Simulation summary

thermal ALD of Ir on Ir(111) from Ir(EtCp)(chd), then NH3, doses: 10 Pa for 2 s then 100 Pa for 10 s, with 5 s purges, chd: 1,3-cyclohexadiene by a mean-field microkinetic model on RPBE//rev-vdW-DF2 (worse than guessing on published processes) (remark: this model missed its lab check; the model has no sink for the precursor's carbon, so any that stays limits growth; no growth of Ir; that may be false, as this functional puts deposition too far uphill) -> net Ir deposition per ALD cycle at 100 °C 0.00 atoms/nm², net Ir deposition per ALD cycle at 200 °C 0.00 atoms/nm², net Ir deposition per ALD cycle at 300 °C 0.00 atoms/nm², net Ir deposition per ALD cycle at 400 °C 0.00 atoms/nm²
AlH2(N(CH3)3)(ads) → AlH(N(CH3)3)(ads) + H(ads) on Mo(110) by optB88-vdW//rev-vdW-DF2 (remark: the same calculation in rev-vdW-DF2 missed its lab check; no saddle, as the path falls straight to the products; further bonds break past the saddle) -> peak energy of the proposed reaction pathway with respect to the adsorbed reactant 0.06 eV
adsorbate-free W(110) against non-crystalline Si3N4 with 4.3 NH2 and 4.3 NH per square nanometre, initial uptake of HfCl4 after the inhibitor 3-hexyne (100 Pa; a layer with a one-molecule gap in each cell wherever it stays), at 10 Pa precursor by transition-state theory on r²SCAN+rVV10 (no better than guessing on published processes) (remark: this method missed its lab check on sticking probabilities; first steps on ideal surfaces, not a film's selectivity; one patch of a glass that a learned potential made; the slab has a lower form; this approach missed its lab check on selectivity; uptake on Si3N4 may be too high; uptake on W(110) is rough) -> base-10 logarithm of the uptake rate on W(110) relative to Si3N4 at 150 °C -0.3, base-10 logarithm of the uptake rate on W(110) relative to Si3N4 at 250 °C -1.0, base-10 logarithm of the uptake rate on W(110) relative to Si3N4 at 350 °C -1.9
carbon (#227), Zn_i, defect charge -1, spin moment 1 μB, 1×10²⁰ defects per cm³, 300 K, BTE-RTA, phonon-electron scattering not included by r²SCAN + T-matrix and Boltzmann transport (remark: this method missed its lab check on dopants that give free carriers; leaves out scattering by the defect's spin or reorientation) -> 50% accumulation frequency of the lattice thermal conductivity 5.0 THz, cutoff phonon mean free path for 50% accumulation of κ_lat 840 nm
an isolated pair of neutral Sr and Y atoms, lowest electronic state found by scalar-relativistic r²SCAN -> energy separation of the two lowest-lying electronic configurations found at an internuclear distance of 1.2 Å 0.25 eV, energy separation of the two lowest-lying electronic configurations found at an internuclear distance of 1.3 Å 0.36 eV, energy separation of the two lowest-lying electronic configurations found at an internuclear distance of 1.4 Å 0.09 eV, energy separation of the two lowest-lying electronic configurations found at an internuclear distance of 1.5 Å 0.29 eV, energy separation of the two lowest-lying electronic configurations found at an internuclear distance of 1.6 Å 0.40 eV, energy separation of the two lowest-lying electronic configurations found at an internuclear distance of 1.8 Å 0.43 eV
isolated neutral C–Pb diatomic system, lowest state found, referenced to the free atoms by scalar-relativistic ωB97M-V (remark: not checked against measurements; lacks spin-orbit coupling, which matters here) -> E_int at R = 1.4 Å 7.342 eV, E_int at R = 1.5 Å 3.474 eV, E_int at R = 1.6 Å 1.088 eV, E_int at R = 1.8 Å -1.693 eV, E_int at R = 2 Å -2.582 eV
gaseous GaH2Et⁺, doublet, cation of: ethyldihydridogallium by ωB97X-D3(BJ) -> Hirshfeld charge of the gallium atom 0.71 e, q_Hirshfeld of each terminal H on the central Ga -0.03 e, net Hirshfeld charge on the Et ligand 0.35 e, Hirshfeld Nα − Nβ for the Ga atom 0.20, Hirshfeld spin population on each terminal H atom bonded to the central Ga 0.04, Hirshfeld spin density on the ethyl group 0.73
gas-phase reaction CoCp(chd) → Co(chd) + Cp, chd: 1,3-cyclohexadiene by PBE0-D3(BJ) (remark: not checked against measurements; a ground state's spin is unsure) -> bond dissociation enthalpy (BDE) at 298 K 393.5 kJ mol⁻¹, reaction entropy change at 298 K, 1 bar 219 J/(mol K)